Relaxed structures from a DFT study of Mo substituting for Ru at the coincidence interface of RuAl(110) with Si-terminated 3C-SiC(111)

They can include metastable forms and reference structures, such as a clean host or a free molecule. Learned potentials proposed many of the starting structures, and made any amorphous part.

A slab (Al78C80MoRu77Si80, net moment 20 μB), relaxed in r2SCAN with the first 66 atoms held:
316
Lattice="-8.9482 8.4365 0 -5.9655 -12.6547 0 0 0 33.66" pbc="T T F"
Si -3.815 -3.89 14.043
Si -0.074 -0.059 14.044
Si -10.504 2.497 14.022
Si -5.266 -9.76 14.102
Si -7.515 -7.658 14.121
Si -4.512 -6.818 14.068
Si -9.772 -5.571 14.098
Si -6.78 -4.674 14.054
Si -11.979 -3.455 14.092
Si -9.026 -2.583 14.074
Si -6.049 -1.75 14.074
Si -3.044 -0.958 14.117
Si -11.249 -0.465 14.066
Si -8.294 0.38 14.081
Si -5.274 1.254 14.079
Si -2.323 2.077 14.072
Si -7.533 3.328 14.097
Si -4.564 4.195 14.066
Si -9.776 5.386 14.07
Si -6.815 6.277 14.053
C -4.012 -8.504 14.644
C -8.513 -4.281 14.636
C -10.742 -2.168 14.622
C -6.299 4.602 14.642
C -7.003 -9.369 14.675
C -9.242 -7.257 14.709
C -3.278 -5.556 14.661
C -11.516 -5.171 14.701
C -5.529 -3.414 14.696
C -2.553 -2.675 14.686
C -7.768 -1.312 14.749
C -4.812 -0.457 14.726
C -10.011 0.809 14.672
C -7.011 1.589 14.706
C -4.04 2.533 14.726
C -9.258 3.713 14.658
C -8.579 6.693 14.696
C -6.235 -6.356 14.803
C -13.73 -3.068 14.751
C -1.851 0.372 14.762
Ru -6.372 -0.106 16.366
Ru -6.388 -4.475 16.504
Ru -9.369 -4.341 16.546
Ru -3.488 -0.151 16.487
Ru -0.463 -0.214 16.475
Ru -9.481 -8.559 16.567
Ru -6.478 -8.618 16.611
Ru -12.351 -4.352 16.628
Ru -3.326 -4.41 16.563
Ru -9.439 -0.077 16.608
Al -11.008 1.851 16.601
Al -7.975 -6.51 16.725
Al -10.937 -6.439 16.668
Al -4.968 -2.362 16.663
Al -13.923 -2.303 16.742
Al -2.024 -2.256 16.685
Al -10.909 -2.214 16.676
Al -7.884 -2.237 16.699
Ru -12.575 -0.149 16.739
Al -7.847 1.945 16.654
Al -4.851 2.02 16.721
Ru -6.439 4.141 16.685
Al -7.944 6.161 16.658
Al -7.885 -10.7 16.758
Al -4.991 -6.472 16.762
Ru -9.382 3.953 16.754
Si -5.339 -9.698 6.506
Si -7.563 -7.614 6.516
Si -4.584 -6.766 6.508
Si -9.772 -5.516 6.517
Si -6.808 -4.664 6.516
Si -3.834 -3.817 6.506
Si -9.021 -2.558 6.513
Si -6.063 -1.708 6.511
Si -3.092 -0.867 6.513
Si -11.297 -0.418 6.505
Si -0.132 -0.043 6.512
Si -8.303 0.399 6.507
Si -5.321 1.244 6.514
Si -2.345 2.087 6.516
Si -10.546 2.509 6.502
Si -7.563 3.347 6.508
Si -4.578 4.192 6.517
Si -9.808 5.454 6.509
Si -6.838 6.282 6.512
Si -12.038 -3.396 6.847
C -7.061 -9.309 7.135
C -4.078 -8.465 7.126
C -9.296 -7.202 7.14
C -6.314 -6.358 7.133
C -3.33 -5.513 7.117
C -11.532 -5.1 7.099
C -8.545 -4.248 7.138
C -5.564 -3.402 7.128
C -13.779 -2.98 7.09
C -2.586 -2.559 7.128
C -10.779 -2.133 7.093
C -7.797 -1.292 7.132
C -4.819 -0.448 7.133
C -1.842 0.394 7.137
C -10.039 0.814 7.122
C -7.056 1.657 7.125
C -4.073 2.503 7.138
C -9.296 3.764 7.121
C -6.313 4.609 7.131
C -8.556 6.716 7.134
Si -7.054 -9.308 9.035
Si -4.073 -8.467 9.031
Si -9.287 -7.206 9.04
Si -6.306 -6.364 9.035
Si -3.326 -5.519 9.017
Si -8.535 -4.254 9.043
Si -5.557 -3.409 9.028
Si -2.583 -2.567 9.027
Si -7.787 -1.298 9.031
Si -4.814 -0.454 9.033
Si -1.84 0.385 9.036
Si -10.036 0.813 9.023
Si -7.051 1.653 9.026
Si -4.067 2.498 9.04
Si -9.293 3.756 9.022
Si -6.313 4.6 9.03
Si -8.556 6.705 9.037
Si -11.528 -5.102 9.063
Si -13.775 -2.983 9.057
Si -10.773 -2.138 9.061
C -6.554 -11.006 9.648
C -11.027 -6.79 9.648
C -5.057 -5.104 9.64
C -13.269 -4.681 9.646
C -2.077 -4.261 9.637
C -12.514 -1.731 9.645
C -9.524 -0.883 9.638
C -11.771 1.224 9.636
C -8.784 2.065 9.641
C -5.802 2.912 9.648
C -8.044 5.014 9.648
C -8.781 -8.896 9.663
C -5.802 -8.059 9.659
C -8.041 -5.947 9.661
C -10.275 -3.838 9.659
C -7.288 -2.992 9.653
C -4.312 -2.146 9.653
C -1.337 -1.307 9.658
C -6.544 -0.036 9.657
C -3.565 0.803 9.663
Si -5.049 -5.112 11.534
Si -2.075 -4.268 11.533
Si -9.524 -0.886 11.546
Si -11.764 1.212 11.536
Si -8.776 2.057 11.541
Si -5.797 2.916 11.547
Si -6.544 -11.003 11.555
Si -8.778 -8.89 11.567
Si -5.79 -8.066 11.566
Si -11.028 -6.793 11.555
Si -8.032 -5.955 11.563
Si -13.264 -4.684 11.552
Si -10.27 -3.843 11.575
Si -7.284 -2.996 11.551
Si -4.31 -2.155 11.552
Si -12.502 -1.735 11.56
Si -1.335 -1.32 11.558
Si -6.542 -0.034 11.559
Si -3.561 0.801 11.564
Si -8.044 5.001 11.55
C -3.81 -3.849 12.146
C -11.251 -0.473 12.145
C -10.515 2.471 12.135
C -5.283 -9.77 12.176
C -7.514 -7.635 12.197
C -4.548 -6.798 12.164
C -9.773 -5.544 12.182
C -6.777 -4.695 12.16
C -12.014 -3.436 12.172
C -9.008 -2.576 12.165
C -6.039 -1.73 12.176
C -3.068 -0.897 12.201
C -0.092 -0.046 12.161
C -8.276 0.367 12.167
C -5.286 1.23 12.178
C -2.311 2.06 12.175
C -7.527 3.307 12.17
C -4.55 4.178 12.154
C -9.775 5.424 12.16
C -6.808 6.278 12.154
Ru -6.448 -10.725 18.744
Al -7.955 -8.585 18.709
Ru -12.404 -6.478 18.733
Ru -3.461 -6.505 18.737
Ru -9.439 -6.446 18.725
Al -13.897 -4.376 18.741
Al -7.91 -4.359 18.684
Al -4.94 -4.378 18.684
Ru -9.409 -2.262 18.697
Ru -6.422 -2.255 18.67
Ru -12.409 -2.235 18.727
Ru -3.474 -2.239 18.7
Al -10.873 -0.157 18.746
Al -4.961 -0.154 18.698
Al -1.945 -0.173 18.729
Al -7.912 -0.148 18.703
Ru -3.438 1.927 18.744
Ru -9.432 2 18.659
Ru -6.418 1.951 18.696
Al -4.901 4.067 18.749
Ru -9.424 6.149 18.679
Al -5.024 -8.596 18.829
Ru -6.464 -6.478 18.758
Al -10.94 -4.346 18.761
Al -10.989 4.08 18.792
Al -7.885 4.072 18.83
Ru -9.411 -8.589 20.844
Al -10.938 -6.474 20.815
Al -7.934 -6.468 20.847
Al -4.97 -6.486 20.849
Ru -9.417 -4.36 20.838
Ru -6.438 -4.357 20.825
Ru -3.485 -4.372 20.847
Al -13.907 -2.256 20.849
Al -10.908 -2.253 20.836
Al -7.916 -2.257 20.816
Al -4.957 -2.256 20.831
Al -1.974 -2.267 20.83
Ru -3.459 -0.161 20.836
Ru -0.472 -0.168 20.834
Ru -9.404 -0.144 20.823
Ru -6.439 -0.147 20.813
Al -10.881 1.96 20.796
Al -7.936 1.963 20.813
Al -4.94 1.952 20.85
Ru -9.43 4.069 20.85
Al -7.929 6.166 20.832
Al -7.929 -10.715 20.865
Ru -6.475 -8.6 20.878
Ru -12.417 -4.369 20.85
Ru -12.4 -0.145 20.858
Ru -6.419 4.056 20.86
Ru -9.477 -6.477 22.896
Ru -3.402 -6.476 22.888
Al -10.917 -4.35 22.948
Ru -9.401 -2.264 22.942
Al -10.898 -0.166 22.945
Al -7.932 -0.154 22.94
Al -4.953 -0.151 22.942
Al -1.966 -0.157 22.947
Ru -6.45 1.953 22.948
Al -7.93 4.066 22.949
Ru -9.416 6.176 22.948
Ru -6.442 -10.689 22.99
Al -7.932 -8.587 22.99
Al -4.964 -8.581 22.966
Ru -12.406 -6.479 22.962
Ru -6.446 -6.478 22.971
Al -13.897 -4.367 22.956
Al -7.916 -4.374 22.956
Al -4.969 -4.373 22.968
Ru -12.421 -2.253 22.95
Ru -6.439 -2.27 22.972
Ru -3.472 -2.26 22.959
Ru -9.423 1.96 22.953
Ru -3.448 1.951 22.971
Al -10.915 4.084 22.953
Al -4.943 4.051 22.964
Al -8.118 -6.481 24.884
Al -4.765 -6.473 24.875
Ru -12.396 -4.369 25.046
Al -10.911 -2.26 25.016
Ru -9.429 -0.152 25.041
Ru -6.452 -0.151 25.035
Ru -3.46 -0.154 25.042
Ru -0.467 -0.154 25.041
Ru -9.425 4.073 25.045
Ru -6.439 4.061 25.047
Al -7.917 -10.696 25.096
Ru -9.42 -8.611 25.075
Al -10.914 -6.485 25.076
Ru -9.415 -4.353 25.055
Ru -3.462 -4.346 25.061
Al -13.901 -2.258 25.081
Al -7.924 -2.263 25.072
Al -4.969 -2.264 25.085
Al -1.955 -2.253 25.051
Ru -12.411 -0.164 25.055
Al -4.964 1.948 25.056
Al -10.914 1.965 25.069
Al -7.944 1.959 25.068
Al -7.92 6.174 25.073
Ru -6.437 -8.406 25.267
Ru -6.444 -4.551 25.26
Mo -6.437 -6.479 26.883
Al -13.874 -4.385 27.136
Al -10.878 -4.442 27.138
Al -4.992 -0.179 27.131
Al -10.946 -0.082 27.135
Al -7.955 -0.138 27.133
Al -1.927 -0.123 27.134
Al -10.927 4.071 27.137
Al -7.933 4.067 27.126
Al -4.941 4.062 27.145
Ru -6.409 -10.714 27.179
Al -8.042 -8.76 27.243
Al -4.814 -8.736 27.233
Ru -12.379 -6.498 27.169
Ru -9.258 -6.499 27.166
Ru -3.623 -6.46 27.158
Al -8.061 -4.225 27.232
Al -4.839 -4.198 27.232
Ru -12.323 -2.321 27.151
Ru -9.5 -2.203 27.151
Ru -6.471 -2.244 27.173
Ru -3.403 -2.188 27.161
Ru -3.516 1.885 27.168
Ru -9.451 1.977 27.163
Ru -6.454 1.953 27.153
Ru -9.414 6.178 27.154

A slab (Al78C80MoRu77Si80, net moment 15.9 μB), relaxed in r2SCAN with the first 66 atoms held:
316
Lattice="-8.9482 8.4365 0 -5.9655 -12.6547 0 0 0 33.66" pbc="T T F"
Si -3.815 -3.89 14.043
Si -0.074 -0.059 14.044
Si -10.504 2.497 14.022
Si -5.266 -9.76 14.102
Si -7.515 -7.658 14.121
Si -4.512 -6.818 14.068
Si -9.772 -5.571 14.098
Si -6.78 -4.674 14.054
Si -11.979 -3.455 14.092
Si -9.026 -2.583 14.074
Si -6.049 -1.75 14.074
Si -3.044 -0.958 14.117
Si -11.249 -0.465 14.066
Si -8.294 0.38 14.081
Si -5.274 1.254 14.079
Si -2.323 2.077 14.072
Si -7.533 3.328 14.097
Si -4.564 4.195 14.066
Si -9.776 5.386 14.07
Si -6.815 6.277 14.053
C -4.012 -8.504 14.644
C -8.513 -4.281 14.636
C -10.742 -2.168 14.622
C -6.299 4.602 14.642
C -7.003 -9.369 14.675
C -9.242 -7.257 14.709
C -3.278 -5.556 14.661
C -11.516 -5.171 14.701
C -5.529 -3.414 14.696
C -2.553 -2.675 14.686
C -7.768 -1.312 14.749
C -4.812 -0.457 14.726
C -10.011 0.809 14.672
C -7.011 1.589 14.706
C -4.04 2.533 14.726
C -9.258 3.713 14.658
C -8.579 6.693 14.696
C -6.235 -6.356 14.803
C -13.73 -3.068 14.751
C -1.851 0.372 14.762
Ru -6.372 -0.106 16.366
Ru -6.388 -4.475 16.504
Ru -9.369 -4.341 16.546
Ru -3.488 -0.151 16.487
Ru -0.463 -0.214 16.475
Ru -9.481 -8.559 16.567
Ru -6.478 -8.618 16.611
Ru -12.351 -4.352 16.628
Ru -3.326 -4.41 16.563
Ru -9.439 -0.077 16.608
Al -11.008 1.851 16.601
Al -7.975 -6.51 16.725
Al -10.937 -6.439 16.668
Al -4.968 -2.362 16.663
Al -13.923 -2.303 16.742
Al -2.024 -2.256 16.685
Al -10.909 -2.214 16.676
Al -7.884 -2.237 16.699
Ru -12.575 -0.149 16.739
Al -7.847 1.945 16.654
Al -4.851 2.02 16.721
Ru -6.439 4.141 16.685
Al -7.944 6.161 16.658
Al -7.885 -10.7 16.758
Al -4.991 -6.472 16.762
Ru -9.382 3.953 16.754
Mo -13.759 -2.999 4.939
Si -7.567 -7.607 6.523
Si -4.584 -6.766 6.518
Si -9.79 -5.507 6.531
Si -6.815 -4.66 6.521
Si -3.838 -3.819 6.508
Si -9.039 -2.554 6.526
Si -6.067 -1.709 6.513
Si -3.098 -0.87 6.521
Si -11.305 -0.462 6.515
Si -8.304 0.397 6.503
Si -5.322 1.244 6.509
Si -2.33 2.084 6.519
Si -10.549 2.504 6.497
Si -7.564 3.352 6.501
Si -4.576 4.199 6.51
Si -9.808 5.452 6.518
Si -6.825 6.33 6.524
Si -5.336 -9.704 6.553
Si -12.008 -3.403 6.561
Si -0.129 -0.042 6.561
C -7.06 -9.301 7.137
C -4.081 -8.462 7.133
C -9.296 -7.2 7.137
C -6.315 -6.357 7.134
C -3.331 -5.514 7.117
C -11.523 -5.09 7.146
C -8.546 -4.247 7.141
C -5.565 -3.402 7.129
C -2.588 -2.561 7.127
C -10.775 -2.143 7.138
C -7.797 -1.292 7.13
C -4.822 -0.448 7.132
C -1.847 0.387 7.14
C -10.049 0.803 7.103
C -7.057 1.66 7.119
C -4.065 2.503 7.121
C -9.298 3.761 7.117
C -6.317 4.625 7.107
C -8.562 6.712 7.144
C -13.77 -2.985 7.171
Si -7.053 -9.309 9.046
Si -4.072 -8.472 9.042
Si -9.291 -7.203 9.042
Si -6.308 -6.364 9.039
Si -3.326 -5.521 9.019
Si -8.541 -4.252 9.045
Si -5.559 -3.408 9.03
Si -2.584 -2.567 9.031
Si -10.774 -2.146 9.047
Si -7.792 -1.297 9.032
Si -4.816 -0.453 9.035
Si -1.838 0.386 9.048
Si -10.037 0.804 9.016
Si -7.051 1.654 9.021
Si -4.065 2.5 9.033
Si -9.293 3.755 9.02
Si -6.31 4.609 9.021
Si -8.553 6.707 9.05
Si -11.524 -5.094 9.051
Si -13.764 -2.987 9.053
C -5.057 -5.104 9.64
C -2.077 -4.262 9.636
C -9.526 -0.884 9.642
C -11.771 1.223 9.636
C -8.786 2.062 9.634
C -5.801 2.916 9.636
C -8.044 5.012 9.646
C -6.551 -11.007 9.654
C -8.781 -8.895 9.661
C -5.802 -8.058 9.663
C -11.028 -6.788 9.651
C -8.041 -5.947 9.662
C -13.267 -4.682 9.653
C -10.274 -3.838 9.669
C -7.288 -2.991 9.654
C -4.313 -2.145 9.654
C -12.512 -1.733 9.652
C -1.339 -1.308 9.663
C -6.545 -0.035 9.655
C -3.566 0.804 9.662
Si -5.05 -5.112 11.535
Si -2.075 -4.268 11.534
Si -9.523 -0.885 11.543
Si -11.763 1.211 11.536
Si -8.777 2.056 11.538
Si -5.797 2.918 11.542
Si -8.043 5.001 11.549
Si -6.544 -11.003 11.556
Si -8.779 -8.89 11.568
Si -5.791 -8.067 11.569
Si -11.028 -6.794 11.552
Si -8.034 -5.955 11.564
Si -13.262 -4.684 11.552
Si -10.271 -3.842 11.574
Si -7.285 -2.995 11.552
Si -4.311 -2.155 11.553
Si -12.501 -1.736 11.559
Si -1.335 -1.319 11.562
Si -6.544 -0.033 11.558
Si -3.562 0.802 11.565
C -3.81 -3.849 12.146
C -11.251 -0.473 12.146
C -10.514 2.471 12.134
C -5.283 -9.77 12.179
C -7.514 -7.635 12.198
C -4.547 -6.798 12.165
C -9.774 -5.544 12.184
C -6.776 -4.695 12.16
C -12.014 -3.437 12.177
C -9.008 -2.575 12.168
C -6.039 -1.729 12.176
C -3.069 -0.896 12.201
C -0.092 -0.046 12.164
C -8.275 0.367 12.168
C -5.287 1.231 12.176
C -2.312 2.06 12.177
C -7.527 3.306 12.167
C -4.55 4.177 12.155
C -9.775 5.423 12.16
C -6.808 6.277 12.156
Ru -6.448 -10.721 18.744
Al -7.956 -8.584 18.707
Ru -12.399 -6.477 18.736
Ru -3.461 -6.505 18.741
Ru -9.439 -6.445 18.728
Al -13.896 -4.376 18.743
Al -7.912 -4.359 18.68
Al -4.937 -4.379 18.68
Ru -9.408 -2.261 18.696
Ru -6.422 -2.258 18.67
Ru -12.41 -2.235 18.726
Ru -3.475 -2.238 18.699
Al -10.874 -0.156 18.744
Al -4.963 -0.154 18.696
Al -1.942 -0.173 18.729
Al -7.912 -0.147 18.704
Ru -3.437 1.927 18.743
Ru -9.437 1.997 18.664
Ru -6.418 1.95 18.695
Al -4.899 4.068 18.748
Ru -9.423 6.151 18.678
Al -5.022 -8.594 18.826
Ru -6.464 -6.478 18.766
Al -10.938 -4.346 18.76
Al -10.989 4.078 18.791
Al -7.886 4.072 18.828
Ru -9.409 -8.589 20.841
Al -10.914 -6.475 20.843
Ru -12.41 -4.372 20.85
Ru -9.414 -4.36 20.837
Ru -6.439 -4.361 20.816
Ru -3.487 -4.371 20.843
Al -13.904 -2.258 20.85
Al -10.907 -2.254 20.827
Al -7.92 -2.255 20.817
Al -4.958 -2.257 20.828
Al -1.968 -2.267 20.822
Ru -6.437 -0.152 20.817
Ru -3.459 -0.16 20.833
Ru -0.473 -0.162 20.838
Ru -9.411 -0.141 20.822
Al -10.904 1.962 20.825
Al -7.934 1.962 20.809
Al -4.945 1.952 20.841
Ru -9.431 4.067 20.845
Al -7.933 6.167 20.829
Al -7.927 -10.714 20.862
Ru -6.474 -8.595 20.871
Al -7.941 -6.469 20.861
Al -4.964 -6.486 20.863
Ru -12.403 -0.145 20.858
Ru -6.417 4.059 20.855
Ru -3.451 -6.479 22.947
Al -13.901 -4.37 22.949
Al -10.912 -4.364 22.943
Al -7.919 -4.372 22.949
Ru -12.406 -2.259 22.948
Ru -9.416 -2.259 22.94
Ru -6.441 -2.257 22.949
Ru -3.462 -2.263 22.948
Al -10.903 -0.152 22.938
Al -7.929 -0.152 22.932
Al -4.95 -0.153 22.938
Al -1.97 -0.155 22.944
Ru -9.417 1.959 22.943
Al -10.918 4.066 22.941
Al -7.93 4.067 22.937
Ru -6.441 -10.703 22.968
Al -7.937 -8.585 22.98
Al -4.961 -8.583 22.961
Ru -12.41 -6.478 22.951
Ru -9.43 -6.475 22.953
Ru -6.446 -6.479 22.994
Al -4.966 -4.377 22.956
Ru -6.443 1.956 22.95
Ru -3.459 1.953 22.96
Al -4.941 4.067 22.953
Ru -9.425 6.173 22.951
Al -10.921 -6.481 25.048
Ru -12.404 -4.369 25.039
Ru -9.424 -4.374 25.034
Ru -3.452 -4.369 25.034
Al -10.911 -2.261 25.048
Ru -9.422 -0.152 25.034
Ru -6.446 -0.155 25.03
Ru -3.461 -0.153 25.045
Ru -12.401 -0.144 25.034
Ru -0.473 -0.149 25.037
Al -10.906 1.962 25.04
Ru -9.417 4.069 25.035
Ru -6.448 4.065 25.037
Al -7.946 -10.702 25.072
Ru -9.431 -8.587 25.051
Ru -6.442 -8.582 25.111
Al -7.954 -6.48 25.059
Al -4.93 -6.477 25.052
Ru -6.44 -4.375 25.102
Al -13.882 -2.263 25.061
Al -7.944 -2.259 25.053
Al -4.94 -2.257 25.06
Al -1.964 -2.257 25.059
Al -7.935 1.955 25.058
Al -4.956 1.954 25.063
Al -7.93 6.179 25.061
Ru -6.427 -10.673 27.149
Al -8.004 -8.649 27.126
Al -4.88 -8.619 27.115
Ru -9.463 -6.489 27.132
Ru -3.416 -6.47 27.123
Al -13.891 -4.365 27.123
Al -10.917 -4.359 27.12
Al -7.996 -4.342 27.113
Al -4.878 -4.313 27.113
Ru -6.452 -2.286 27.143
Al -10.908 -0.166 27.117
Al -7.938 -0.158 27.119
Al -4.978 -0.166 27.128
Al -1.944 -0.137 27.131
Ru -9.436 1.961 27.146
Al -4.97 4.027 27.125
Al -10.9 4.106 27.115
Al -7.934 4.067 27.12
Ru -12.396 -6.482 27.152
Ru -12.39 -2.272 27.156
Ru -9.434 -2.253 27.156
Ru -3.439 -2.227 27.158
Ru -6.463 1.943 27.155
Ru -3.482 1.922 27.166
Ru -9.406 6.188 27.154
